Calculated properties

With PET-OMat-S (machine-learned potential), we obtain for rhombohedral HoKSe$_2$ [R$\bar{3}$m] an average volume per atom of 29 A^3/atom.
With r²SCAN, we obtain for orthorhombic Fe$_7$Ni [Pmmm] ((001)-plane biaxial strain: -2.25%) an average volume per atom of 11 A^3/atom.
Calculations on rhombohedral VFe$_4$AlSi$_2$ [R3m] (R3m site ordering, fraction of unlike pairs = 25%) with r²SCAN yield an average volume per atom of 11 A^3/atom.
With r²SCAN, we obtain for hexagonal AuGaO$_2$ [P6$_3$/mmc] an average volume per atom of 12 A^3/atom.